Computed values

[LAK on r2SCAN geometries] amorphous InGaZnO4 (cooled at 3 K/ps), Zn atom (bonded to 5 O; 3.99 Å from the defect) at an O vacancy (charge 0; the missing O was bonded to 1 In, 1 Ga and 1 Zn; nearest metals Ga at 1.5 Å, Zn at 1.8 Å, In at 1.8 Å, In at 3.4 Å and Zn at 3.4 Å) (remark: such values missed their lab check; a learned potential made the glass): quadrupole coupling C_Q of ⁶⁷Zn = 19.0 MHz